Calculated properties

1. Si [Fd-3m, no. 227], Ta substituting for Si at an undissociated screw dislocation, Burgers vector 1/2⟨110⟩, line along ⟨110⟩, core structure: glide set, reconstructed with a double period, one defect per 15.4 Å of line: r²SCAN (remark: not checked against measurements) transition level above the bulk valence band (0/-1, at the core) 0.52 eV, transition level above the bulk valence band (+1/0, in the bulk) 0.15 eV, transition level above the bulk valence band (0/-1, in the bulk) 0.51 eV
2. SiC [P6_3mc, no. 186], N interstitial at the C core of the vacancy-type Frank partial, polytype 4H, Burgers vector b = 1/4[0001], line sense ⟨11-20⟩, fault lying in (0001), best core structure located, defects 12.3 Å apart along the core: HSE06 on r2SCAN geometries (remark: not checked against measurements) transition level above the bulk valence band (+1/0, in the bulk) 0.92 eV, transition level above the bulk valence band (0/-1, in the bulk) 2.03 eV
3. AlAs [F-43m, no. 216], Cu in an interstitial site at the Al core of the perfect 60° dislocation, Burgers vector 1/2⟨110⟩, line along ⟨110⟩, glide plane (111), core structure: glide set, with a 5/7 ring and a single period, one defect per 16.1 Å of line: HSE06 on r2SCAN geometries (remark: not checked against measurements; includes the potential of a charged line, which depends on the cell) transition level above the bulk valence band (+1/0, at the core) 0.87 eV, transition level above the bulk valence band (0/-1, at the core) 1.02 eV
4. GaAs [F-43m], Fe on Ga's site at the Ga core of the perfect 60° dislocation, Burgers vector 1/2⟨110⟩, line along ⟨110⟩, glide plane (111), core structure: glide set, with a 5/7 ring and a single period, one defect per 16.0 Å of line: r²SCAN (remark: not checked against measurements) transition level above the bulk valence band (0/-1, in the bulk) 0.48 eV
5. AlSb [F-43m, no. 216], Mg_Al at the Al core of the 30° Shockley partial dislocation, Burgers vector 1/6⟨112⟩, line along ⟨110⟩, glide plane (111), core structure: glide set, with its core atoms paired along the line, one defect per 17.5 Å of line: HSE06 on r2SCAN geometries (remark: not checked against measurements; includes the potential of a charged line, which depends on the cell) transition level above the bulk valence band (+1/-1, at the core) 0.66 eV
6. InP [F-43m], C on In's site at the In core of the 90° Shockley partial, Burgers vector 1/6⟨112⟩, line along ⟨110⟩, glide plane (111), core structure: glide set, with the double-period reconstruction, one defect per 16.7 Å of line: r²SCAN (remark: not checked against measurements; includes the potential of a charged line, which depends on the cell) transition level above the bulk valence band (+2/0, at the core) 0.68 eV